Task: estimate the PBEsol result for GdInAl2 (P4/mmm).
Answer: C13 35.46 GPa, C33 140.4 GPa, C44 51.59 GPa, largest normal-mode wavenumber at the simulation cell's Brillouin-zone center 257.3 cm-1, maximum local spin moment 7.005 μ_B and polycrystalline Poisson's ratio ν (Hill average) 0.205

Task: estimate the PBEsol result for TlAgS (P4/nmm).
Answer: C13 32.05 GPa, C33 39.28 GPa, C44 0.56 GPa, largest normal-mode wavenumber at the simulation cell's Brillouin-zone center 230.8 cm-1 and polycrystalline Poisson's ratio ν (Hill average) 0.435

Q: What does r²SCAN give for MoWFe2Pt4 (P4/mmm) (superlattice period 1 + 1)?
A: The C13 is 169.9 GPa, the C33 is 391.0 GPa, the C44 is 134.2 GPa, the maximum local spin moment is 3.291 μ_B, the orbital magnetic moment of the most magnetic element is 0.058 μ_B and the polycrystalline Poisson's ratio ν (Hill average) is 0.279.

Q: What does r²SCAN give for CuCo2Sn (P4/mmm) (remark: doubtful: it relaxed to a cell whose proportions differ from the given one's by over 8%)?
A: The C13 is 90.73 GPa, the C33 is 200.3 GPa, the C44 is 79.58 GPa, the largest normal-mode wavenumber at the simulation cell's Brillouin-zone center is 241.5 cm-1, the maximum local spin moment is 1.679 μ_B and the polycrystalline Poisson's ratio ν (Hill average) is 0.309.

Task: estimate the PBEsol result for MnCuCo4Sn2 (P4/mmm) (superlattice period 1 + 1).
Answer: C13 174.8 GPa, C33 224.3 GPa, C44 120.5 GPa, maximum local spin moment 2.871 μ_B, polycrystalline Poisson's ratio ν (Hill average) 0.329 and speed of sound (longitudinal, polycrystalline) 5.372 km s⁻¹